Computed values

crystal & symmetry & system & theory & remark & highest Γ-point phonon frequency [cm⁻¹] \\
\hline
CsRbTl2Hg2S4 & P2 & -0.5% biaxial strain in the (001) plane & r2SCAN meta-GGA & without LO-TO splitting & 355 \\